First-principles data

Task: estimate the HSE06 hybrid DFT result for the Ti_Zr–Mg_Zr pair in m-ZrO2 (charge -1, spin 1/2, about C1 symmetry, nucleus: Zr with 7 O at 2.06 to 2.26 Å, 2.26 Å from the atom with the most spin) (remark: this charge is never the stable one; the isotropic part lacks core polarization).
Answer: ⁹¹Zr anisotropic hyperfine coupling constant b (A∥ = a + 2b) 0.41 MHz